Simulation summary

We ran DFT (PBEsol) on a slab cut parallel to the (10-10) plane of Al3Pt2 (about 11 Å thick, with Si for the outermost Al) and found that its DOS within ~0.2 eV of E_F is 0.324 states/eV per atom.
When pyrite-type As2Pd (001) (9.0 Å film) is calculated with optB88-vdW, the DOS within ~0.2 eV of E_F is 0.507 states/eV per atom.
When a slab cut parallel to the (100) plane of AgIn (about 12 Å thick ({101} on the underlying tetragonal axes)) is calculated with LDA (VWN) (remark: doubtful), the DOS within ~0.2 eV of E_F is 0.347 states/eV per atom.
When AsIMo in R3m is calculated with DFT-LDA, the DOS within ~0.2 eV of E_F is 0.245 states/eV per atom and the mean Fermi velocity ⟨v_F⟩ is 3.531 10⁵ m/s.
When Au2BaMn in P4/mmm is calculated with DFT (PBEsol), the DOS within ~0.2 eV of E_F is 0.653 states/eV per atom, the mean Fermi velocity ⟨v_F⟩ is 4.710 10⁵ m/s, the spin polarisation near the Fermi level is -42.05 % and the largest atomic spin magnetic moment is 4.004 μB.
When MnP-type CrP (001) (8.8 Å film) is calculated with DFT (PBEsol) (remark: doubtful), the DOS within ~0.2 eV of E_F is 1.117 states/eV per atom.
When a slab cut parallel to the (11-20) plane of Rh (about 8 Å thick, with Mo for the outermost Rh) is calculated with DFT (PBEsol), the DOS within ~0.2 eV of E_F is 1.747 states/eV per atom.
When a (010) film of Fe3Co (about 8 Å thick ({110} on the underlying cubic axes), with Mn for the outermost Co) is calculated with DFT (r2SCAN), the DOS within ~0.2 eV of E_F is 0.761 states/eV per atom, the spin polarisation near the Fermi level is -64.33 % and the largest atomic spin magnetic moment is 3.654 μB.